Task: estimate the DFT-PBEsol result for Al-substituted anatase TiO$_{2}$ with 2 Al on the Ti sublattice and 1 vacancy on the O sublattice per 12 f.u. (one quasirandom arrangement, vanishing stress tensor, sp. gr. P1) (remark: not checked against measurements).
Answer: computed electronic band gap 2.67 eV

Q: What does DFT-r2SCAN give for ZB GaN containing 4.17% scandium (cation basis) (σ = 0, single SQS configuration, Ga$_{46}$Sc$_{2}$N$_{48}$) (remark: the same calculation in HSE06 missed its lab check)?
A: The computed electronic band gap (counting any defect levels) is 2.30 eV.

Q: What does HSE06 on r²SCAN+rVV10 geometries give for the 8-formula-unit cell of brookite TiO$_{2}$ with 5 Hf substituted for Ti (one quasirandom arrangement, vanishing stress tensor, sp. gr. P1) (remark: not checked against measurements; the brookite cell's phonons weren't tested)?
A: The computed electronic band gap is 4.56 eV.

Q: What does HSE06 on r²SCAN+rVV10 geometries give for monoclinic (P21/c) Hf0.5Zr0.5O2 with Sc on 6.25% of the cation sites and compensating vacancies on 1.56% of the O sites (clamped to the polar phase's (001) plane at +1% biaxial strain, in its own lowest orientation, one quasi-random Hf15Zr15Sc2O63 cell) (remark: not checked against measurements)?
A: The computed electronic band gap (counting any defect levels) is 5.08 eV.

Task: estimate the DFT-HSE06 result for polar orthorhombic (Pca21) HfO2 with Al on 6.25% of the cation sites, Ti on 3.12% of the cation sites and compensating vacancies on 1.56% of the O sites (stress-free, one quasi-random Hf29Al2TiO63 cell) (remark: not checked against measurements).
Answer: computed electronic band gap (counting any defect levels) 5.11 eV

Q: What does DD-PBE0 on r²SCAN+rVV10 geometries give for Hf-alloyed anatase TiO$_{2}$ with 2 Hf on the Ti sublattice per 8 formula units (SG C2/m, 1 SQS cell, unstressed) (remark: not checked against measurements; functionals give different space groups)?
A: The computed electronic band gap is 3.69 eV.

Q: What does HSE06 on r²SCAN+rVV10 geometries give for Zr-doped rutile TiO$_{2}$ (1 Zr replacing Ti in 8 formula units) ((101)-oriented film, in-plane lattice parameters fixed to those of SnO$_{2}$, space group P1) (remark: not checked against measurements; for one orientation of the dopants)?
A: The computed electronic band gap is 3.67 eV.

Q: What does DFT-PBEsol give for polar o-Hf$_{0.5}$Zr$_{0.5}$O$_{2}$ with 12.5% of the cations replaced by C (σ = 0, single SQS configuration, Hf$_{14}$Zr$_{14}$C$_{4}$O$_{64}$) (remark: not checked against measurements)?
A: The computed electronic band gap (counting any defect levels) is 3.30 eV.